Simulation summary

Task: estimate the r2SCAN+D3(BJ)-ATM result for Y₂CuAl₃ (No. 194).
Answer: heat of formation -0.5 eV per atom

Q: What does PBEsol give for VMo₃ (No. 71)?
A: The heat of formation is -0.1 eV per atom.

Task: estimate the r²SCAN result for WIrRhAl (No. 139).
Answer: heat of formation -0.7 eV per atom

Task: estimate the MACE-MPA-0 (machine-learned potential) result for Al₂SiO₅ (No. 63).
Answer: heat of formation -3.0 eV per atom
In the lab, Al2SiO5 (phase not stated) shows a formation enthalpy of -619.5 kcal/mol (298 K).

Task: estimate the MS-PBEl result for LaCo₄B₄ (No. 86) (remark: doubtful: it includes the strain energy of another functional's geometry).
Answer: heat of formation -0.4 eV per atom

Q: What does r²SCAN give for IrGa₄Al (No. 140)?
A: The heat of formation is -0.3 eV per atom.

Task: estimate the PBEsol result for Zr₈Pd₅Pt₃Sn₂Ge₂Si₄ (No. 8).
Answer: heat of formation -0.9 eV per atom

Task: estimate the SevenNet-l3i5 (machine-learned potential) result for MgNi₂Pd₂Ag₄ (No. 71).
Answer: heat of formation 0.0 eV per atom

Q: What does r²SCAN give for GdPdBi (F-43m)?
A: The heat of formation is -1.0 eV per atom.

Q: What does PBEsol give for In₂Ga₂B₄As₅P₃ (No. 1)?
A: The heat of formation is 0.0 eV per atom.

Q: What does PBEsol give for Fe₂Co₄CGe₂ (No. 139)?
A: The heat of formation is -0.2 eV per atom.

Task: estimate the HSE06 result for SbAs₃Ag₄Se₈ (No. 166) (remark: doubtful: it includes the strain energy of another functional's geometry).
Answer: heat of formation -0.1 eV per atom

Task: estimate the LDA result for NbV₅IrAu (No. 25) (remark: doubtful: it includes the strain energy of another functional's geometry).
Answer: heat of formation -0.2 eV per atom

Task: estimate the LDA result for BaAl₂Si₂ (No. 139) (remark: doubtful: it includes the strain energy of another functional's geometry).
Answer: heat of formation -0.4 eV per atom

Q: What does SCAN give for Fe2CoGe (F-43m) (remark: doubtful: it includes the strain energy of another functional's geometry)?
A: The heat of formation is -0.2 eV per atom.

Q: What does r2SCAN+rVV10 give for Fe₃CoPt₂Ni₆ (No. 6) (remark: doubtful: it includes the strain energy of another functional's geometry)?
A: The heat of formation is -0.1 eV per atom.